First-principles data

Q: What does HSE06 give for Cs2O8IBr (I-4m2)?
A: The energy relative to the composition-weighted average of CsO<sub>4</sub>Br and CsO<sub>4</sub>I in their I41/amd forms is 0.984 meV atom⁻¹.